Simulation summary

Q: What does r2SCAN give for a Zn atom (bonded to 4 O; 3.38 Å from the defect) at an O vacancy holding two H (charge 0; as two H on metals; the missing O was bonded to 3 In and 1 Zn; nearest metals In at 2.1 Å, In at 2.3 Å, Zn at 2.3 Å, In at 2.4 Å and Zn at 2.9 Å) in amorphous InGaZnO4 (remark: not checked against measurements; a learned potential made the glass; includes a lasting rearrangement of the glass; with the core hole its sign may differ)?
A: The Zn 1s binding energy shift without final-state effects, relative to the Zn average in the defect-free film is -0.54 eV and the initial-state Zn 1s core-level shift (CLS) from the same atom's binding energy in the pristine structure is -0.03 eV.

Q: What does ωB97M-V//ωB97X-D3(BJ) give for the gas-phase ion-pair formation e⁻ + InH2(OEt) → InH(OEt)⁺ + H⁻ + e⁻ (remark: not checked against measurements)?
A: The E$_{th}$ (thermochemical, 0 K) is 8.98 eV.

Q: What does r2SCAN with semicore states give for an O atom (bonded to 2 In and 2 Zn at 2.01 to 2.14 Å) in amorphous indium zinc oxide with an atomic In:Zn ratio of 1:3 (quenched structure 2, no defects) (remark: such values missed their lab check; a learned potential made the glass)?
A: The ¹⁷O quadrupolar coupling constant C_Q is -2.21 MHz.

Task: estimate the transition-state theory on r2SCAN+rVV10 result for the etch step (*O)2SiF2 + CH3F(g) → (*O)SiF3 + *OCH3 (CH3F breaking the Si-O back bond) on amorphous SiO2 with 4.1 F per nm² (at the Si that starts bonded to F at 1.56, F at 1.58, O at 1.60 and O at 1.61 Å, whose 1.61 Å bond breaks, 1.45 nm² cell) (remark: this method missed its lab check on barriers; one patch of a glass that a learned potential made; one site of one small amorphous model; the surface is metastable, as it has a lower form).
Answer: log₁₀ of the barrier-crossing rate (s⁻¹ per free site) from the gas phase at 25 °C and 1 Torr -32.5, log₁₀ of the barrier-crossing rate (s⁻¹ per free site) from the gas phase at 250 °C and 1 Torr -17.7, log₁₀ of the barrier-crossing rate (s⁻¹ per free site) from the gas phase at 600 °C and 1 Torr -9.6, common logarithm of the rate coefficient in s⁻¹ for crossing the barrier from the adsorbed state at 25 °C -28.3, common logarithm of the rate coefficient in s⁻¹ for crossing the barrier from the adsorbed state at 250 °C -11.5 and common logarithm of the rate coefficient in s⁻¹ for crossing the barrier from the adsorbed state at 600 °C -2.5

Task: estimate the r2SCAN on r2SCAN+rVV10 geometries result for an unsupported ($\bar{1}$11) nanosheet comprising 3 cationic layers of m-Hf$_{0.5}$Zr$_{0.5}$O$_{2}$ (P21/c) (Hf and Zr on alternating planes, each surface covered with 4 H$_{2}$O per 44 Å² cell) (remark: not checked against measurements).
Answer: relative energy (references: bulk monoclinic P21/c and free H$_{2}$O, 0 K) -193.1 meV per cation

Task: estimate the PBEsol ΔSCF on r2SCAN+rVV10 geometries result for an O atom (in C4H12HfO4; bonded to C and Hf; O-C 1.40 Å, O-Hf 1.95 Å) of reacted Hf(OMe)4 (inserted into a surface Ge-Si bond) on Si0.5Ge0.5(100)-(2×1), with one H on each dimer atom (coverage 0.82 per nm²) (remark: not checked against measurements; one random arrangement of the alloy; other products may be lower).
Answer: E$_{B}$(O 1s) − E$_{B}$(O 1s of O bonded to C and Hf in Hf(OMe)4 gas) -0.96 eV

Task: estimate the r2SCAN+rVV10 result for Mg and Zr co-doped wurtzite GaN (16.7% and 16.7% of cation sites, respectively) ((0001) film, -2% biaxial strain, one Ga$_{32}$Mg$_{8}$Zr$_{8}$N$_{48}$ SQS).
Answer: mean Born effective charge of gallium at right angles to the c axis 2.67 e, Z*$_{33}$(Ga), mean, with axis 3 along c 2.79 e, mean Born effective charge of magnesium at right angles to the c axis 1.88 e, Z*$_{33}$(Mg), mean, with axis 3 along c 2.02 e, mean Born effective charge of zirconium at right angles to the c axis 3.90 e and Z*$_{33}$(Zr), mean, with axis 3 along c 4.13 e

Task: estimate the rev-vdW-DF2 result for HCO(ads) → CO(ads) + H(ads) on the Mo(321) surface (remark: this method missed its lab check).
Answer: transition-state energy relative to the adsorbed reactant 0.56 eV

Task: estimate the PBEsol result for Hf-doped SrTiO$_{3}$ perovskite (1 Hf replacing Ti per 4 f.u.) ((111) film clamped to the lattice of SrRuO3, space group P1, pseudocubic axes a ≤ b ≤ c) (remark: the same calculation in PBEsol on the r2SCAN+rVV10 structure missed its lab check; for one orientation of the dopants).
Answer: aa component of the electronic dielectric tensor 5.63, ε^∞_bb 5.64 and optical permittivity ε$_{∞}$ along c 5.52

Task: estimate the optB88-vdW//rev-vdW-DF2 result for the reaction Ru(EtCp)(dmpd)* → Ru(cyclo[C(CHCH3)CHCHCHCH])(dmpd)* + H* on Ru(10-11) (dmpd: 2,4-dimethylpentadienyl) (remark: this method puts whole depositions too far uphill; close to its periodic image, so may depend on the cell's size).
Answer: reaction energy for separately adsorbed reactants and products -2.86 eV

Q: What does PBEsol ΔSCF on r2SCAN+rVV10 geometries give for a Cl atom (bonded to Ti of the surface; one of 2 alike) of the adsorbed product of the step MoO2Cl* → MoO2* + Cl* (earlier: MoO2Cl2 dissociates at its bond to Cl) on bare TiN(100) (coverage 0.86 per nm²) (remark: its lab check passed, but had no case like this; the product may have lower forms)?
A: The Cl 2p3/2 BE (vs. E$_{F}$, one-point calibration to experiment) is 197.91 eV.

Task: estimate the r2SCAN result for SiGe:Bi (F-43m, N_Bi = 2.2×10²⁰ cm⁻³, 0.926% of Si sites) (non-SOC calculation, ordered alloy host at its undoped r2SCAN lattice constants, periodic neutral impurity array) (remark: not checked against measurements).
Answer: M$_{rms}$·V$_{cell}$ for dopant scattering of electrons (q = 0.38 Å⁻¹, states 0.00 eV from E$_{c}$) 57 eV Å³

Q: What does RPBE on r2SCAN geometries give for Li-for-W substitution in amorphous W$_{2}$N (site-averaged) (remark: not checked against measurements; a learned potential made the glass)?
A: The substitution energy relative to bulk Li and bulk W is 0.43 eV.

Task: estimate the rev-vdW-DF2 result for C2H6 adsorbed on bare NiAl(110) (coverage 1.08 per nm², intact) (remark: the same calculation in r2SCAN+rVV10 missed its lab check).
Answer: adsorption energy (negative if bound) -0.19 eV

Q: What does DD-r2SCAN give for a vacancy of C next to a vacancy of C in 4H-SiC in P63mc (on the quasi-cubic site of C and the quasi-cubic site of C, net spin 0 μB at charge 0 and 1 μB at charge -1)?
A: The E(0/-1) - E$_{VBM}$ is 2.48 eV and the E$_{CBM}$ - E(0/-1) is 1.03 eV.

Q: What does PBE0-D3(BJ) give for gaseous NHCHCHNH?
A: The total dipole moment is 0.00 D, the E$_{HOMO}$ is -8.00 eV, the theoretical ε$_{LUMO}$ − ε$_{HOMO}$ is 6.14 eV, the zero-point energy, E$_{ZPE}$ is 166.3 kJ mol⁻¹ and the S$_{m}$° (T = 298 K) is 271 J/(mol K).

Task: estimate the r2SCAN-D4//ωB97X-D3(BJ) result for the gas-phase dissociation RuEt(CO) → RuEt + CO (remark: not checked against measurements; a species has a lower, rearranged form).
Answer: BDE at 0 K 2.70 eV

Q: What does ωB97M-V/SMD//B3LYP-D4 give for the aqueous cleavage of the B-O bond of [B(OH)F2-OSiH3]⁻ (a cluster model of borosilicate glass) by F⁻ (3 further explicit waters, etchant at 1 mol/L, dissociative path) (remark: this method missed its lab check; continuum solvation is poor at so high a charge)?
A: The E$_{el}$(reactant complex) − E$_{el}$(separated reactants) is -40.0 kJ mol⁻¹, the electronic energy of the intermediate relative to the separated reactants (with the bond broken and nothing in its place) is 67.7 kJ/mol and the electronic energy ΔE of the product complex referenced to the free reactants is -23.5 kJ mol⁻¹.

Q: What does ωB97X-D3(BJ) give for gaseous SiMe3(NHSiMe3)⁺ (doublet, cation of: hexamethyldisilazane (HMDS))?
A: The zero-point vibrational energy (ZPVE) is 6.508 eV.

Task: estimate the LDA result for TiO$_{2}$ anatase (I41/amd phase under -0.5% (001) epitaxial strain, crystallographic axes of ideal anatase chosen so that a ≤ b) (remark: not checked against measurements).
Answer: unit-cell edge length a 3.724 Å, lattice parameter b 3.724 Å, c-axis length 9.537 Å and cell volume per formula unit 33.06 Å^3

Task: estimate the ωB97M(2)//PBE0-D3(BJ) result for the gas-phase reaction NHF2 → NF2 + H (remark: not checked against measurements).
Answer: bond dissociation enthalpy at 298 K 306.3 kJ mol⁻¹

Task: estimate the r2SCAN+rVV10 result for the band of the bend of OH bonded to Hf and three Mg (the lower in wavenumber of 2 such; one mode per cell) at the reacting site after the step O-H* + HfCl4 → O-HfCl3* + HCl on hydroxylated MgO(111), with 13.1 bridging OH per nm² (in-plane cell area of 0.9 nm²) (remark: not checked against measurements; the product may have lower forms).
Answer: IR intensity per cell with the field normal to the surface 0.0 km/mol

Q: What does r2SCAN give for Si in Fd-3m (in shear on (110) along [1-10], other stresses relaxed)?
A: The lowest Christoffel eigenvalue ρv² over all propagation directions at 28% shear strain is 7.9 GPa.

Task: estimate the r2SCAN-D4//ωB97X-D3(BJ) result for the gas-phase dissociative electron attachment e⁻ + SiF3(OtBu) → SiF2(OtBu) + F⁻ (remark: not checked against measurements).
Answer: E$_{th}$ (thermochemical, 0 K) 3.59 eV

Q: What does CCSD(T)//ωB97X-D3(BJ) give for the gas-phase ion-pair formation e⁻ + CF2=CFCH=CH2 → CH2CCFCF2⁺ + H⁻ + e⁻ (parent molecule: 1,1,2-trifluoro-1,3-butadiene) (remark: not checked against measurements)?
A: The E$_{th}$ (thermochemical, 0 K) is 11.40 eV.

Q: What does r2SCAN give for an O atom (bonded to 3 In and 1 Zn; 2.76 Å from the defect) at an O vacancy holding two H (charge +2; as one H on metal and a hydroxyl; the missing O was bonded to 4 In; nearest metals In at 2.0 Å, In at 2.1 Å, In at 2.4 Å, In at 2.6 Å and In at 3.5 Å) in amorphous indium zinc oxide with an atomic In:Zn ratio of 1:1 (remark: such values missed their lab check; a learned potential made the glass)?
A: The ¹⁷O quadrupolar coupling constant C_Q is 1.68 MHz and the EFG asymmetry parameter η is 0.79.

Q: What does DD-r2SCAN give for a mercury substitutional on silicon in beta-Si$_{3}$N$_{4}$ in P6$_{3}$/m, No. 176 (net magnetization 1 μB (q = -1), 0 μB (q = -2)) (remark: such barriers missed their lab check, and real ones can be far lower)?
A: The Marcus barrier height for hole trapping at the defect with charge -2 is 0.83 eV.

Q: What does HSE06 ΔSCF on r2SCAN+rVV10 geometries give for an O atom (bonded to C) of gaseous carbon monoxide (CO) (gas phase, single molecule)?
A: The O 1s binding energy (referenced to the vacuum level, calibrated to one measured line) is 542.61 eV and the XPS chemical shift of O 1s vs. O bonded to 2 H in H$_{2}$O(g) is 2.71 eV.

Q: What does r2SCAN + one-dimensional multiphonon theory with HSE06 coupling give for a silicon substitutional on nitrogen in GaN (net magnetization 0 μB (q = +3), 1 μB (q = +2)) (remark: it has rearranged away from the named sites; one charge is never the lowest (negative U); the same atoms are lower as another defect; the repulsion is overstated; such values missed their lab check badly, and real capture can be far faster)?
A: The hole-capture cross section of the +2 charge state at 300 K, direct multiphonon process is 4.5e-20 cm².

Task: estimate the binary-encounter-Bethe (BEB) theory on Hartree-Fock orbitals with an ωB97M-V threshold result for gaseous MoOI2 (name: diiodooxomolybdenum) (remark: not checked against measurements; its ionization threshold is unsure; Hartree-Fock's electronic state may differ from DFT's).
Answer: total ionization cross section at an incident electron energy of 10 eV 0.115 Å², total ionization cross section at an incident electron energy of 12 eV 1.13 Å², total ionization cross section at an incident electron energy of 15 eV 3.73 Å², total ionization cross section at an incident electron energy of 20 eV 7.48 Å², total ionization cross section at an incident electron energy of 30 eV 11.9 Å² and total ionization cross section at an incident electron energy of 50 eV 14.7 Å²

Q: What does RPBE//r2SCAN+rVV10 give for Al(111) slab, initially bare, with O surface coverage of 10.9 atoms per square nanometre (surface area of 0.83 nm² per cell) (remark: r2SCAN+rVV10 missed its lab check on level shifts)?
A: The work function is 4.32 eV and the Φ(modified) − Φ(unmodified) is 0.30 eV.

Task: estimate the r2SCAN result for S on O's site next to a vacancy of O in beta-Ga2O3 in C2/m (charge +2, on the O site with 4 Ga at 1.87 to 2.07 Å and the O site with 3 Ga at 1.84 to 1.94 Å) (remark: such values missed their lab check).
Answer: initial-state O 1s core-level binding energy shift relative to the pristine crystal for an atom 2.4 Å from the defect center 0.83 eV, initial-state O 1s core-level binding energy shift relative to the pristine crystal for an atom 2.7 Å from the defect center 0.50 eV, initial-state O 1s core-level binding energy shift relative to the pristine crystal for an atom 2.8 Å from the defect center 0.62 eV, initial-state O 1s core-level binding energy shift relative to the pristine crystal for an atom 3.1 Å from the defect center 1.21 eV, initial-state ΔBE(O 1s) w.r.t. perfect crystal (one atom at r = 3.5 Å from defect center, 3rd highest value of 3 site types at this r) 0.39 eV and initial-state ΔE$_{B}$(O 1s) w.r.t. perfect crystal (one atom at r = 3.5 Å from defect center, 2nd highest value of 3 site types at this r) 0.72 eV